First-principles data

[rev-vdW-DF2] cleavage of SiCl₂CH₃* into CH₃* and SiCl₂* on δ-Ni₂Si(100) terminated by Ni (axis convention b < a < c): stretched C-Si bond length in the TS geometry (bond breaking) = 2.90 Å, abs(ν_imag) at the TS, rigid slab = 108 cm⁻¹, transition-state net Bader charge of the adsorbate = -0.08 e, ZPE(TS) − ZPE(reactant state) = -0.04 eV
[ωB97M-V//ωB97X-D3(BJ)] gaseous Ru(O2CH), name: (formato)ruthenium (remark: the doublet is spin-contaminated, so the true gap may differ much): Eel(doublet) − Eel(quartet) = 0.38 eV
[HSE06 on r²SCAN geometries] amorphous InGaZnO₄ with a low mass density of 5.24 g cm⁻³, Zn atom (bonded to 5 O; 3.39 Å from the defect) at interstitial H (charge -1; as H on metal; nearest metals In at 1.8 Å, In at 2.8 Å, Ga at 3.0 Å, Zn at 3.2 Å and In at 3.3 Å) (remark: such values missed their lab check; a learned potential made the glass; usually not the lowest form at this charge; includes a lasting rearrangement of the glass; the sign means little, as η is near 1): ⁶⁷Zn NQCC (C_Q) = -6.7 MHz
[r²SCAN (VASP)] indium(III) arsenide (InAs) (#216), Tl on In's site at the intrinsic stacking fault on (111), net charge 0, measured from its energy on the bulk site (remark: not checked against measurements): site energy ΔE in a hexagonal (h) stacking environment, 0.4 Å from the centre of the planar defect towards the cation-terminated face = 0.008 eV, site energy at 3.1 Å from the fault center toward the anion face (hexagonal stacking) = 0.000 eV, site energy at 4.0 Å from the fault center toward the cation face (cubic stacking) = 0.009 eV, site energy at 11.1 Å from the fault center toward the cation face (cubic stacking) = 0.000 eV
[PBE0-D3(BJ)] gaseous [AlH2(NEtMe)]2: Al-H bond distance, center to ligand = 1.593 Å, Al-N bond distance, center to ligand = 1.961 Å, IAO net atomic charge on the central aluminum atom = 0.75 e, Bader charge of the central Al atom = 2.33 e, through-space distance between the two central atoms = 2.763 Å
[PBEsol ΔSCF on r²SCAN+rVV10 geometries] bare NiAl (110) substrate, surface Al atom (bonded to 6 Ni and 4 Al, and to O of the adsorbate; 0.1 Å above the adsorbate-free surface's top heavy atom; one of 2 alike) beside intact adsorbed SO2, areal coverage of 1.08 per square nanometer (remark: its lab check passed, but had no case like this): EB(Al 2p3/2) − EB(substrate Al 2p3/2) = 0.36 eV
[r²SCAN+rVV10] NH₂/NH-terminated amorphous Si₃N₄ (4.3 NH₂/nm², 4.3 NH/nm²), reaction [C3H4F3S]* + MoO2Cl2 → Cl* + [C3H4F3S]MoO2Cl at a full inhibitor layer of CF3C2H4SH (bound by CF3C2H4SH + NH2* → C3H4SF3* + NH3; 3.4 per nm²), less one molecule per cell,, 1.16 nm² surface unit cell (remark: not checked against measurements; its edge-sharing tetrahedra may be unusually reactive; one patch of a glass that a learned potential made; the by-product is still bonded; the reference layer relaxed to a lower form; the slab has a lower form): E(intermediate with bound byproduct) − E(separated reactants) = 0.55 eV
[r2SCAN] α-quartz SiO2 (P3221), interstitial H next to interstitial O, charge +1, C1 symmetry, local vibrational mode: the 3rd highest of 3, mainly a stretch of O-O, in a phonon gap (remark: may lie within the host's longitudinal optical band): squared amplitude of the normalized mass-weighted eigenvector on one O atom at a distance of 1.46 Å from the defect O = 0.52, kinetic energy distribution (KED) fraction for the O atom in the defect = 0.44, inclination to the c axis of the motion of the oxygen atom in the defect = 64 degrees
[ωB97X-D3(BJ)] gaseous C2F3Br⁻, doublet, anion of: bromotrifluoroethylene: ZPE = 0.458 eV, lowest harmonic vibrational wavenumber = 19 cm⁻¹, highest vibrational frequency in the harmonic approximation = 1781 cm⁻¹
[rev-vdW-DF2] Cu(CH3NC(CH3)NCH2) adsorbed on Al-terminated θ-CuAl2(001) (remark: some starts fell apart, so it may be short-lived): Bader net charge Q_ads = -1.88 e, adsorption-induced work function change at a coverage of one adsorbate per 1.46 nm² = -0.52 eV, top harmonic vibrational frequency of the adsorbed species = 3061 cm⁻¹
[r²SCAN-D4//ωB97X-D3(BJ)] gaseous FeCl3, name: iron trichloride (remark: not checked against measurements): vertical ionization energy = 10.97 eV, VEA = 3.44 eV, EA (adiabatic) = 3.59 eV, vertical detachment energy of the anion = 3.84 eV
[r2SCAN] amorphous phase of In-Ga-Zn-O with 2:3:1 cation stoichiometry, O atom (bonded to 3 Ga and 1 Zn; 3.24 Å from the defect) at interstitial H (charge +1; as a hydroxyl; nearest metals Ga at 2.4 Å, In at 2.4 Å, Zn at 2.5 Å, Ga at 2.6 Å and Ga at 2.9 Å) (remark: not checked against measurements; a learned potential made the glass; without the cell's charged background, about 0.2 eV higher per unit of positive charge; with the core hole its sign may differ): O 1s XPS binding energy shift (initial-state approximation) referenced to the mean of all O sites in the defect-free film = 0.52 eV, initial-state O 1s core-level shift (CLS) from the same atom's binding energy in the pristine structure = 0.13 eV
[r²SCAN+rVV10//rev-vdW-DF2] step RuH₂* + H* → RuH* + H₂* on RuAl(100) with Al termination (remark: the same calculation in rev-vdW-DF2 missed its lab check; a stray imaginary mode, so a lower structure may lie near; a lower minimum lies just before the saddle; no saddle was found on the path): peak energy of the proposed reaction pathway with respect to the separately adsorbed reactants = 1.21 eV
[ωB97M-V//ωB97X-D3(BJ)] the gas-phase dissociative ionization e⁻ + Si(NMe2)(OH) → Si(OH)⁺ + NMe2 + 2 e⁻ (remark: not checked against measurements): 0 K thermochemical threshold energy = 10.47 eV
[r²SCAN+rVV10] w-AlN with 6.25% Si and 2.08% compensating vacancies on the cation sublattice, film orientation (0001), -3% biaxial strain, single quasi-random Al₄₄Si₃N₄₈ supercell, mono-domain (remark: not checked against measurements): second-order elastic constant C11 = 456 GPa, second-order elastic constant C12 = 183 GPa, second-order elastic constant C13 = 109 GPa, second-order elastic constant C33 = 460 GPa, second-order elastic constant C44 = 106 GPa
[r²SCAN+rVV10] single Mg atom on suspended h-BN monolayer containing one Stone-Wales (5-7-7-5) defect, at the global minimum of the potential energy surface (remark: the atom heals the defect): z coordinate relative to the sheet's mid-plane = 3.60 Å, net Bader charge of Mg = 0.06 e, Mg magnetic moment (Hirshfeld) = 0.00 μB, total spin moment of the cell = 0 μB, minimum Mg–B distance = 3.74 Å, minimum Mg–N distance = 3.79 Å
[rev-vdW-DF2] MoO2I2 adsorbed on Mo(111) (remark: this method missed its lab check on binding energies; a bond is so stretched that an adsorbate may be little more than its pieces; some starts fell apart, so it may be short-lived): adsorption Gibbs free energy ΔG_ads(T, p) at T = 200 °C and p = 10 Pa, harmonic approximation = -5.82 eV, adsorption Gibbs free energy ΔG_ads(T, p) at T = 300 °C and p = 10 Pa, harmonic approximation = -5.52 eV, adsorption Gibbs free energy ΔG_ads(T, p) at T = 400 °C and p = 10 Pa, harmonic approximation = -5.23 eV
[B2GP-PLYP-D3(BJ)//ωB97X-D3(BJ)] the gas-phase dissociative ionization e⁻ + C2H4 → CH2⁺ + CH2 + 2 e⁻, parent molecule: ethylene (remark: this method's mean absolute error is over its lab check's limit): 0 K thermochemical threshold energy = 17.58 eV
[r2SCAN] near-interface N-Si2 dangling bond in the Si₃N₄/Si(001) system, 3.5 Å into the amorphous Si3N4 from interface 2, total charge 0, reaction: N• + H2 → N-H + H (remark: one path at one site in one model; the released atom ends up bonded, not free; only H's modes are counted; not checked against measurements): ΔE_ZPE‡ (forward, H) = -0.082 eV, ΔE_ZPE‡ (forward, D) = -0.058 eV, zero-point shift of the backward barrier, protium = -0.240 eV, zero-point energy correction to the reverse barrier for deuterium = -0.170 eV, zero-point vibrational energy (ZPVE) correction to the energy of reaction, with H = 0.157 eV, ZPE correction to the reaction energy (D) = 0.111 eV
[optB88-vdW//r²SCAN+rVV10] amorphous Al2O3 with 7.2 OH per nm², Mo(CO)6 adsorbed on a full inhibitor layer of methanesulfonic acid (bound by MeSO3H + OH* → CH3SO3* + H2O; 3.6 per nm²), 1.11 nm² cell (remark: not checked against measurements; one patch of a glass that a learned potential made; the slab has a lower form): non-dissociative adsorption energy (negative if bound) = -0.65 eV
[r²SCAN+rVV10//rev-vdW-DF2] tantalum trialuminide (Al₃Ta) (#139), (101) surface plane, outer planes as cut: Ta/Al/Al/Al at depths of 0.0/0.9/1.8/2.6 Å, axes: 3.8 × 3.8 × 8.6 Å (remark: not checked against measurements): specific surface energy (at mid-range chemical potentials) = 3.9 J/m²
[optB88-vdW//rev-vdW-DF2] *CH₃N(CH₂)CH₂O → *CH₃N(CH₂)CHO + *H over Cu(111) (remark: not checked against measurements): surface reaction energy ΔE, each adsorbate in its own cell = -0.15 eV
[LAK on r²SCAN geometries] non-crystalline In-Ga oxide of metal composition In:Ga = 1:5, H atom (neighbours Ga at 1.72 Å (which has 4 O), Ga at 1.87 Å (4 O); nearest O at 2.62 and 2.62 Å) at an O vacancy holding one H (charge +1; as H on metal; the missing O was bonded to 3 Ga; nearest metals Ga at 1.9 Å, Ga at 2.1 Å, Ga at 2.3 Å, In at 3.0 Å and Ga at 3.4 Å) (remark: such values missed their lab check, which had only other elements; a learned potential made the glass): C_Q(²H) = 0.063 MHz, asymmetry parameter of the nuclear quadrupole interaction = 0.20
[r2SCAN] amorphous In-Ga-Zn oxide (In:Ga:Zn = 1:2:1), O atom (bonded to 1 In and 2 Ga at 1.87 to 2.11 Å), defect-free, quenched sample 4 (remark: such values missed their lab check; a learned potential made the glass): NQCC C_Q for ¹⁷O = 6.71 MHz, asymmetry parameter of the nuclear quadrupole interaction = 0.18
[LAK on r²SCAN geometries] InGaZnO4 (R3m) with Ce on 25% of the Ga sites (3.1×10²¹ cm⁻³), crystal with Ga and Zn in separate layers, periodic array of neutral dopants, at the undoped r2SCAN lattice, no spin-orbit coupling (remark: not checked against measurements; dopant states pin the Fermi level, so the carrier count is an estimate): shift of the valence band maximum on doping, referenced to the host atomic cores = -0.035 eV, VBM spectral weight = 88 %, projection of the VBM state onto Ce = 0.4 %, spin splitting at the top of the valence band (E_minority − E_majority) = 0.005 eV, shift of the conduction band minimum on doping, referenced to the host atomic cores = 0.089 eV, remaining spectral weight at the bottom of the conduction band = 59 %
[ωB97X-D3(BJ)] gaseous IrCl(OH), name: chloro(hydroxo)iridium: ZPE = 0.368 eV
[r²SCAN+rVV10] anatase-type TiO₂ containing 1 oxygen vacancy and 2 Ti-site Al for every 12 formula units, single quasirandom supercell with P1 symmetry at zero stress (remark: not checked against measurements): average Ti–ligand bond length = 1.923 Å, Ti effective coordination number = 5.5, average Al–ligand bond length = 1.868 Å, Al effective coordination number = 5.5
[HSE06 + Boltzmann transport with a constant relaxation time] HfSn (#198), crystal structure from r2SCAN (remark: the same calculation in r2SCAN missed its lab check on Hall coefficients for a constant mean free path; the lattice has imaginary phonons at 295 K in one or more functionals): ordinary Hall effect (OHE) coefficient at 295 K (weak field, negative for electrons) = 0.904 ×10⁻¹⁰ m³/C
[HSE06 on r²SCAN geometries] amorphous In-Zn oxide (In:Zn = 1:3), In atom (neighbours O at 2.17, 2.23, 2.23, 2.25, 2.28 and 2.31 Å; nearest metal Zn at 2.89 Å; 4.71 Å from the defect) at an O vacancy (charge +1; the missing O was bonded to 1 In and 3 Zn; nearest metals In at 1.9 Å, Zn at 2.2 Å, Zn at 2.5 Å, Zn at 2.5 Å and In at 3.3 Å) (remark: not checked against measurements; a learned potential made the glass; it may ionize in a larger cell; this method's Ga and In couplings were 30 to 70% too small in two measured radicals; the isotropic part lacks core polarization; this form is never the stable one in HSE06): a_iso(¹¹⁵In) = 263 MHz, principal hyperfine parameter Aii of ¹¹⁵In (smallest in magnitude) = 261 MHz, ¹¹⁵In A-tensor principal value (middle by absolute value) = 262 MHz, largest-magnitude principal value of the ¹¹⁵In hyperfine tensor = 265 MHz
[rev-vdW-DF2] *CHCHC → *CCHC + *H on Rh(111) predosed with oxygen to 7.9 atoms nm⁻², 1.01 nm² surface supercell (remark: the layer rearranges into a higher form than its reference, and a lower one may exist; the search may have missed a lower arrangement of the layer): stretched C-H bond length in the TS geometry (bond breaking) = 1.56 Å, abs(ν_imag) at the TS, rigid slab = 720 cm⁻¹, transition-state net Bader charge of the adsorbate = -0.40 e, ZPE(TS) − ZPE(reactant state) = -0.14 eV
[HSE06 on r²SCAN+rVV10 geometries] unsupported (100) nanosheet comprising 6 cationic layers of m-Hf₀.₅Zr₀.₅O₂ (P21/c), Hf and Zr on alternating planes, each surface covered with 1 HCl per 27 Å² cell (remark: not checked against measurements; sensitive to the arrangement of H; the k-mesh can miss a band edge): electron affinity (EA) from the bulk conduction band minimum, higher-vacuum-level face = 4.16 eV, electron affinity (EA) based on the bulk conduction band edge, on the side where the vacuum level is lower = 4.10 eV
[r²SCAN+rVV10] Si(110), with one H on each top Si atom, reaction Si-H* + SiCl4 → Si-SiCl3* + HCl, 1.25 nm² cell: H–Cl separation at the saddle point for the bond that forms = 1.76 Å, Si-Si separation at the saddle point (bond formed in the reaction) = 2.72 Å, dTS(Si–H) of the bond cleaved in the reaction = 1.81 Å, dTS(Si–Cl) of the bond cleaved in the reaction = 2.67 Å, lower limit of the transition-state imaginary frequency = 697 cm⁻¹